Simulation summary

Task: estimate the HSE result for CsAuTe2Se (space group C2/c).
Answer: theoretical widest gap near the Fermi level 1.364 eV and theoretical gap between filled and empty levels 1.364 eV

Q: What does rev-vdW-DF2 give for antimony substituting for germanium (Sb_Ge) in GePdSe₄ (space group P1̄) (site fraction 1/6)?
A: The density of states within about 0.4 eV of the Fermi level is 0.372 states/eV per atom.

Task: estimate the r²SCAN result for CuMnS₄Zr (space group Imma).
Answer: density of states within about 0.4 eV of the Fermi level 0.291 states/eV per atom, spin polarisation near the Fermi level 87.89 % and largest spin moment on one atom 3.974 μB

Q: What does r²SCAN give for bismuth substituting for tellurium (Bi_Te) in CdHgMg₂Te₄ (space group I4̄) (site fraction 1/16) (remark: doubtful: it includes the strain energy of another functional's geometry)?
A: The substitution energy is 2.17 eV.